At the r2SCAN+rVV10 level, F-43m CdSe(110) on I-43d Th3P4(110) shows a W_sep of 1.28 J/m^2, a shortest interfacial contact distance of 2.40 angstrom and an interfacial dipole of 0.182 eV.
At the r2SCAN+rVV10 level, a film of cubic SrMg (110) on H-phase Ti2AlN (0001), coincidence cell 2 shows a W_sep of 2.23 J/m^2, a shortest interfacial contact distance of 2.82 angstrom and a work function of SrMg minus that of Ti2AlN of -1.88 eV.
According to r2SCAN+rVV10, a film of CsCl-type YAg (110) on CuAu-I-type MnPt (110) has a W_sep of 3.10 J/m^2, a shortest interfacial contact distance of 2.66 angstrom and a work function of YAg minus that of MnPt of -1.22 eV.
According to r2SCAN+rVV10, P63/mmc MoS2(0001) on P21/m V2O5(001) has a W_sep of 0.213 J/m^2, a shortest interfacial contact distance of 2.89 angstrom and an interfacial dipole of -1.63 eV.
At the r2SCAN+rVV10 level, Pm-3m HoHg(100) on Pm-3n Nb3Pt(100) shows a W_sep of 3.60 J/m^2, a shortest interfacial contact distance of 3.02 angstrom and a work function of HoHg minus that of Nb3Pt of -1.04 eV.
At the r2SCAN+rVV10 level, a film of NaCl-type GdSb (100) on orthorhombic OsAs2 (101) (remark: this method failed a lab check: work of separation) shows a W_sep of 1.82 J/m^2.
According to r2SCAN+rVV10, a film of hexagonal MgTe (10-10) on tetragonal Tb2O2Te (101) has a W_sep of 0.833 J/m^2, a shortest interfacial contact distance of 1.97 angstrom and an interfacial dipole of 2.78 eV.
At the r2SCAN+rVV10 level, a film of orthorhombic Pd3S (001) on face-centered cubic Al (111) shows a W_sep of 3.22 J/m^2, a shortest interfacial contact distance of 2.38 angstrom and a work function of Pd3S minus that of Al of 0.755 eV.
According to r2SCAN+rVV10, a film of orthorhombic PdSe2 (001) on monoclinic Ga2O3 (100) has a W_sep of 0.485 J/m^2, a shortest interfacial contact distance of 2.83 angstrom and an interfacial dipole of -0.325 eV.
At the r2SCAN+rVV10 level, a film of face-centered cubic Au (111) on orthorhombic YAlO3 (110), coincidence cell 3 (remark: this method failed a lab check: work of separation) shows a W_sep of 0.781 J/m^2.
According to r2SCAN+rVV10, Immm CsO(011) on I-42d CuGaSe2(110) has a W_sep of 0.296 J/m^2, a shortest interfacial contact distance of 3.53 angstrom and an interfacial dipole of -2.39 eV.
At the r2SCAN+rVV10 level, a film of hexagonal Ti2InN (0001) on tetragonal Si3Ge (112) [diamond structure (110)] (remark: this method failed a lab check: work of separation) shows a W_sep of 3.88 J/m^2.
According to r2SCAN+rVV10, a film of hexagonal C (0001) on rhombohedral IrF3 (0001) (remark: this method failed a lab check: work of separation) has a W_sep of 0.503 J/m^2.
According to r2SCAN+rVV10, a film of orthorhombic Sr2Ge (001) on cubic SrO (100) has a W_sep of 0.507 J/m^2, a shortest interfacial contact distance of 2.57 angstrom and an interfacial dipole of 1.44 eV.
According to r2SCAN+rVV10, a film of cubic Rb2S (111) on cubic BeS (110) has a W_sep of 0.371 J/m^2, a shortest interfacial contact distance of 2.00 angstrom and an interfacial dipole of -1.94 eV.
At the r2SCAN+rVV10 level, Cmc21 Bi2SiO5(110) on Pm-3m SrTiO3(110) shows a W_sep of 1.16 J/m^2, a shortest interfacial contact distance of 2.10 angstrom and an interfacial dipole of -1.08 eV.
At the r2SCAN+rVV10 level, Bi(0001) on LaScO3(001) (orthorhombic perovskite structure) (remark: this method failed a lab check: a work of adhesion's change between two substrates) shows a W_sep of 0.380 J/m^2, a Wad (capped at 2γ_metal) of 0.382 J/m^2 and a Young's contact angle of 76.8 °.
According to r2SCAN+rVV10, a film of tetragonal TiH2 (101) on rhombohedral CdCl2 (0001) (remark: this method failed a lab check: work of separation) has a W_sep of 0.244 J/m^2.
According to r2SCAN+rVV10, Fm-3m Au(110) on P42/mbc SeO2(100) (remark: this method failed a lab check: work of separation) has a W_sep of 0.517 J/m^2.
At the r2SCAN+rVV10 level, Pm-3m CsPbBr3(100) on P63/mmc AgAlO2(10-10) shows a W_sep of 0.589 J/m^2, a shortest interfacial contact distance of 2.64 angstrom and an interfacial dipole of -0.294 eV.
According to r2SCAN+rVV10, a film of rock-salt NbN (100) on cubic ZrIr3 (100) has a W_sep of 3.88 J/m^2, a shortest interfacial contact distance of 2.18 angstrom and a work function of NbN minus that of ZrIr3 of -1.97 eV.
According to r2SCAN+rVV10, a film of orthorhombic Ru2Si (010) on fcc Cu (100) has a W_sep of 3.93 J/m^2, a shortest interfacial contact distance of 2.50 angstrom and a work function of Ru2Si minus that of Cu of 0.322 eV.
According to r2SCAN+rVV10, Pm-3m CsAu(110) on R-3m Ba3V2O8(01-15) has a W_sep of 0.507 J/m^2, a shortest interfacial contact distance of 2.81 angstrom and an interfacial dipole of -0.979 eV.
According to r2SCAN+rVV10, a film of cubic InSb (110) on orthorhombic SrCO3 (001) has a W_sep of 0.202 J/m^2, a shortest interfacial contact distance of 3.12 angstrom and an interfacial dipole of 0.471 eV.